Calculated properties

r²SCAN predicts that NaAlPH (No. 186) (at 7.5 GPa) (remark: without LO-TO splitting) has a top zone-centre optical mode of 1794 cm⁻¹.